yttrium-doped tetragonal HfO2 (P42/nmc) with a dopant cation fraction of 12.5%, compensating oxygen vacancies at a site fraction of 3.12% and the dopants filling neighboring cation planes one by one along the polar phase's c direction, Hf28Y4O62 supercell, zero stress; HSE06 on r2SCAN+rVV10 geometries (remark: the same calculation in r2SCAN+rVV10 missed its lab check; a more distorted form of the stress-free polar phase is lower; the tetragonal cell is distorted, and is tetragonal only on average); ΔE relative to the polar Pca2_1 phase: -28.4 meV per formula unit